DFT results

* hexagonal GaN, manganese substitutional on gallium (Mn_Ga), charge 0, spin 2, about C3v symmetry, nucleus: Ga with 4 N at 1.93 to 1.96 Å, 3.19 Å from the atom with the most spin, mean of 6 alike: DD-PBE0 on HSE06 geometries net spin within the atom's Voronoi cell 0.011 electrons
* diamond cubic Si (Fd-3m), interstitial manganese atom (Mn_i), charge 0, spin 3/2, about C3v symmetry, nucleus: Si with 4 Si at 2.32 to 2.38 Å and 1 Mn at 2.48 Å, 2.48 Å from the atom with the most spin: HSE06 net spin within the atom's Voronoi cell 0.020 electrons, s-projected spin magnetization within the atom's PAW sphere -0.002 electrons, p contribution to the site's PAW-sphere spin magnetisation 0.013 electrons
* α-quartz SiO2, boron substitutional on silicon next to a magnesium substitutional on silicon (B_Si–Mg_Si), charge 0, spin 1/2, about C1 symmetry, nucleus: Si with 4 O at 1.56 to 1.64 Å, 4.0 Å from the atom with the most spin: r2SCAN on HSE06 geometries net spin within the atom's Voronoi cell 0.000 electrons
* baddeleyite-type HfO2, magnesium substitutional on hafnium next to an oxygen monovacancy (Mg_Hf–V_O), charge +1, spin 1/2, on the O site with 3 Hf at a mean 2.08 Å, about C1 symmetry, nucleus: Hf with 7 O at 2.02 to 2.24 Å, 2.18 Å from the atom with the most spin: r2SCAN on HSE06 geometries (remark: this charge is never the stable one) net spin within the atom's Voronoi cell -0.011 electrons